Simulation summary

CaMgZr2P4 in P4/mmm was studied in GGA-PBE, where its elastic stiffness constant C<sub>33</sub> equals 224.4 GPa, its elastic stiffness constant C<sub>44</sub> equals 42.66 GPa, its Poisson's ratio ν<sub>H</sub> in the Hill approximation equals 0.254, its longitudinal sound velocity v<sub>l</sub> (polycrystalline) equals 6.582 km s⁻¹, its polycrystalline transverse sound velocity equals 3.780 km s⁻¹ and its elastic Debye temperature θ<sub>D</sub> equals 462.6 K. KNaLi<sub>2</sub>Se<sub>2</sub> in P4mm, no. 99 was studied in GGA-PBE, where its elastic stiffness constant C<sub>33</sub> equals 25.77 GPa, its elastic stiffness constant C<sub>44</sub> equals 12.68 GPa, its Poisson's ratio ν<sub>H</sub> in the Hill approximation equals 0.261, its longitudinal sound velocity v<sub>l</sub> (polycrystalline) equals 3.859 km s⁻¹, its polycrystalline transverse sound velocity equals 2.194 km s⁻¹ and its elastic Debye temperature θ<sub>D</sub> equals 255.4 K. Within GGA-PBE, Sc<sub>2</sub>InN<sub>3</sub> in P-3m1, no. 164 is found to have an elastic stiffness constant C<sub>33</sub> of 364.6 GPa and an elastic stiffness constant C<sub>44</sub> of 92.04 GPa. BaCu<sub>2</sub>Se<sub>2</sub> in I4/mmm, no. 139 was studied in DFT-LDA, where its elastic stiffness constant C<sub>33</sub> equals 114.4 GPa, its elastic stiffness constant C<sub>44</sub> equals 26.91 GPa, its Poisson's ratio ν<sub>H</sub> in the Hill approximation equals 0.321, its longitudinal sound velocity v<sub>l</sub> (polycrystalline) equals 4.059 km s⁻¹, its polycrystalline transverse sound velocity equals 2.084 km s⁻¹ and its elastic Debye temperature θ<sub>D</sub> equals 254.8 K. Within GGA-PBE, TiMo<sub>2</sub> in I4/mmm, no. 139 is found to have an elastic stiffness constant C<sub>33</sub> of 318.5 GPa, an elastic stiffness constant C<sub>44</sub> of 68.89 GPa, a polarization-averaged intraband plasma energy of 6.114 eV, a free-carrier plasma energy in the ab plane of 6.813 eV, a Drude plasma energy ħω_p along the c axis of 4.397 eV and a directionally averaged resistivity–mean free path product of 7.698 10⁻¹⁶ Ω m². 2H-NbTe<sub>2</sub> in P6<sub>3</sub>/mmc, no. 194 was studied in rVV10, where its elastic stiffness constant C<sub>33</sub> equals 55.76 GPa, its elastic stiffness constant C<sub>44</sub> equals 7.76 GPa and its Poisson's ratio ν<sub>H</sub> in the Hill approximation equals 0.299. ScInO<sub>3</sub> in R32, no. 155 was studied in RPBE, where its elastic stiffness constant C<sub>33</sub> equals 205.2 GPa, its elastic stiffness constant C<sub>44</sub> equals 60.25 GPa, its Poisson's ratio ν<sub>H</sub> in the Hill approximation equals 0.314, its longitudinal sound velocity v<sub>l</sub> (polycrystalline) equals 6.601 km s⁻¹, its polycrystalline transverse sound velocity equals 3.438 km s⁻¹ and its elastic Debye temperature θ<sub>D</sub> equals 486.5 K. Within PBE+D3, KI in P6<sub>3</sub>/mmc, no. 194 (at 1 GPa) is found to have an elastic stiffness constant C<sub>33</sub> of 26.09 GPa and an elastic stiffness constant C<sub>44</sub> of 9.97 GPa. Zn<sub>3</sub>S<sub>2</sub>Te in P3m1, no. 156 was studied in optB88-vdW, where its elastic stiffness constant C<sub>33</sub> equals 118.2 GPa, its elastic stiffness constant C<sub>44</sub> equals 21.39 GPa, its Poisson's ratio ν<sub>H</sub> in the Hill approximation equals 0.320, its longitudinal sound velocity v<sub>l</sub> (polycrystalline) equals 4.543 km s⁻¹, its polycrystalline transverse sound velocity equals 2.338 km s⁻¹ and its elastic Debye temperature θ<sub>D</sub> equals 274.9 K. Within GGA-PBEsol, InAlN<sub>2</sub> in P4/mmm, no. 123 is found to have an elastic stiffness constant C<sub>33</sub> of 338.7 GPa and an elastic stiffness constant C<sub>44</sub> of 174.8 GPa. NbF<sub>5</sub> in I4/m, no. 87 was studied in PBE+D3(BJ), where its elastic stiffness constant C<sub>33</sub> equals 228.5 GPa, its elastic stiffness constant C<sub>44</sub> equals 11.47 GPa and its Poisson's ratio ν<sub>H</sub> in the Hill approximation equals 0.204. Ta<sub>2</sub>NbC<sub>3</sub> in I4/mmm, no. 139 was studied in GGA-PBEsol, where its elastic stiffness constant C<sub>33</sub> equals 745.7 GPa, its elastic stiffness constant C<sub>44</sub> equals 174.2 GPa, its polarization-averaged intraband plasma energy equals 6.974 eV, its free-carrier plasma energy in the ab plane equals 7.952 eV, its Drude plasma energy ħω_p along the c axis equals 4.410 eV and its directionally averaged resistivity–mean free path product equals 8.896 10⁻¹⁶ Ω m². Within DFT-LDA, MgGeN<sub>2</sub> in P3m1, no. 156 is found to have an elastic stiffness constant C<sub>33</sub> of 300.9 GPa, an elastic stiffness constant C<sub>44</sub> of 59.31 GPa, a Poisson's ratio ν<sub>H</sub> in the Hill approximation of 0.270, a longitudinal sound velocity v<sub>l</sub> (polycrystalline) of 7.472 km s⁻¹, a polycrystalline transverse sound velocity of 4.193 km s⁻¹ and an elastic Debye temperature θ<sub>D</sub> of 612.2 K. Within GGA-PBEsol, InAl<sub>2</sub>Sb<sub>2</sub>As in P3m1, no. 156 is found to have an elastic stiffness constant C<sub>33</sub> of 102.9 GPa and an elastic stiffness constant C<sub>44</sub> of 24.28 GPa. WMoRu<sub>6</sub> in P-6m2, no. 187 was studied in GGA-PBEsol, where its elastic stiffness constant C<sub>33</sub> equals 640.4 GPa and its elastic stiffness constant C<sub>44</sub> equals 187.4 GPa. wurtzite SiGe in P63mc was studied in GGA-PBE, where its elastic stiffness constant C<sub>33</sub> equals 173.2 GPa, its elastic stiffness constant C<sub>44</sub> equals 44.55 GPa, its Poisson's ratio ν<sub>H</sub> in the Hill approximation equals 0.190, its Vickers hardness (empirical model) equals 8.342 GPa, its longitudinal sound velocity v<sub>l</sub> (polycrystalline) equals 6.175 km s⁻¹ and its polycrystalline transverse sound velocity equals 3.819 km s⁻¹.